Calculated properties

* triclinic CoCaP2O7 (space group P-1): r2SCAN+U elastic constant (C11) 78.5 GPa, elastic constant (C12) 50.6 GPa, elastic constant (C13) 70.0 GPa, elastic constant (C22) 191 GPa, elastic constant (C23) 51.2 GPa, elastic constant (C33) 164 GPa
* monoclinic Ga2Zn4Y3 (space group C2/m): r2SCAN elastic constant (C44) 64.2 GPa, elastic constant (C55) 41.3 GPa, elastic constant (C66) 64.7 GPa, elastic constant (C15) -19.4 GPa, elastic constant (C25) 6.8 GPa, elastic constant (C35) -21.1 GPa
* tetragonal AlZn2CuS4 (space group I-42m): r2SCAN elastic constant (C11) 112 GPa, elastic constant (C12) 66.5 GPa, elastic constant (C13) 68.6 GPa, elastic constant (C33) 115 GPa, elastic constant (C44) 51.3 GPa, elastic constant (C66) 51.1 GPa
* tetragonal zirconium silicon sulfide (space group P4/nmm): r2SCAN elastic constant (C11) 273 GPa, elastic constant (C12) 71.7 GPa, elastic constant (C13) 80.5 GPa, elastic constant (C33) 195 GPa, elastic constant (C44) 91.0 GPa, elastic constant (C66) 129 GPa
* rhombohedral GdLi2IO6 (space group R-3): r2SCAN elastic constant (C15) -21.9 GPa
* MnPt4 (space group I4/m): r2SCAN elastic constant (C11) 309 GPa, elastic constant (C12) 173 GPa, elastic constant (C13) 197 GPa, elastic constant (C33) 294 GPa, elastic constant (C44) 101 GPa, elastic constant (C66) 69.5 GPa
* monoclinic Sn2Ni2TiZr (space group Pm): r2SCAN elastic constant (C44) 71.1 GPa, elastic constant (C55) 71.6 GPa, elastic constant (C66) 87.0 GPa, elastic constant (C15) 0.1 GPa, elastic constant (C25) 0.0 GPa, elastic constant (C35) -0.1 GPa
* Hf2Pt3 (space group I4/mmm): r2SCAN elastic constant (C11) 270 GPa, elastic constant (C12) 194 GPa, elastic constant (C13) 136 GPa, elastic constant (C33) 341 GPa, elastic constant (C44) 59.7 GPa, elastic constant (C66) 115 GPa
* monoclinic Ba6PN2 (space group C2/m): r2SCAN+rVV10 elastic constant (C44) 10.9 GPa, elastic constant (C55) 10.3 GPa, elastic constant (C66) 2.5 GPa, elastic constant (C15) -5.8 GPa, elastic constant (C25) 4.3 GPa, elastic constant (C35) 9.7 GPa
* tetragonal Al7AgLa2 (space group P4mm): r2SCAN elastic constant (C11) 124 GPa, elastic constant (C12) 44.5 GPa, elastic constant (C13) 57.1 GPa, elastic constant (C33) 134 GPa, elastic constant (C44) 53.9 GPa, elastic constant (C66) 50.8 GPa
* hexagonal Nb2MgB6 (space group P6/mmm): r2SCAN elastic constant (C11) 609 GPa, elastic constant (C12) 76.3 GPa, elastic constant (C13) 112 GPa, elastic constant (C33) 448 GPa, elastic constant (C44) 227 GPa
* triclinic Al2MgCa4Si3O14 (space group P1): r2SCAN elastic constant (C11) 169 GPa, elastic constant (C12) 53.4 GPa, elastic constant (C13) 56.8 GPa, elastic constant (C22) 176 GPa, elastic constant (C23) 79.5 GPa, elastic constant (C33) 182 GPa